{"formula": "CoSn(101̄0) slab", "sg": "No. 194", "case": "6.7 Å slab", "xc": "GGA-PBEsol", "work function [eV]": 4.29}
{"formula": "HfZrAsP(112̄0) slab", "sg": "No. 160", "case": "3.7 Å slab", "xc": "N12", "work function [eV]": 4.10}
{"formula": "TaIrSi(001) slab", "sg": "No. 62", "case": "7.3 Å slab", "xc": "GGA-PBEsol", "work function [eV]": 4.69}
{"formula": "V₃Cu₂(001) slab", "sg": "No. 139", "case": "6.9 Å slab", "xc": "BLYP", "work function [eV]": 3.88}
{"formula": "Ta₄SiSe₈(001) slab", "sg": "No. 216", "case": "5.2 Å slab", "xc": "MVS", "work function [eV]": 4.80}
{"formula": "BaGa3Al", "case": "(100) film, about 11 Å thick, with In for the outermost Al", "xc": "HSE", "work function [eV]": 3.58}
{"formula": "LiCeCu₂P₂(112̄0) slab", "sg": "No. 164", "case": "7.9 Å slab", "xc": "GGA-PBEsol", "work function [eV]": 3.39}
{"formula": "Co₄InS₈(001) slab", "sg": "No. 216", "case": "14.4 Å slab", "xc": "DFT-LDA", "work function [eV]": 5.64}
{"formula": "K2NbCl2Br4", "sg": "C2/m", "case": "(110) surface, 11.7 Å film", "xc": "r²SCAN", "work function [eV]": 4.33}
{"formula": "ScAgGa", "case": "(100) thin film, ~9 Å slab cut parallel to {11-20} of the hexagonal parent structure, with Mg occupying the outermost Ag sites", "xc": "r²SCAN", "work function [eV]": 4.08}
{"formula": "BaAl₂Sn₂(100) slab", "sg": "No. 129", "case": "5.1 Å slab", "xc": "TASK", "work function [eV]": 3.56}
{"formula": "CoNi₃(100) slab", "sg": "No. 44", "case": "6.1 Å slab", "xc": "DFT-LDA", "work function [eV]": 4.40}
{"formula": "NbW₄(110) slab", "sg": "No. 12", "case": "12.7 Å slab", "xc": "optB88-vdW", "work function [eV]": 4.67}
{"formula": "HfTi₆Sn₄(101̄1) slab", "sg": "No. 166", "case": "4.8 Å slab", "xc": "HSE", "work function [eV]": 3.99}
{"formula": "PdNi₃(101̄0) slab", "sg": "No. 166", "case": "4.4 Å slab", "xc": "GGA-PBEsol", "work function [eV]": 4.99}
{"formula": "BaPdAgZn", "case": "(112̄0) thin film, roughly 9 angstroms thick", "xc": "mBEEF", "work function [eV]": 3.25}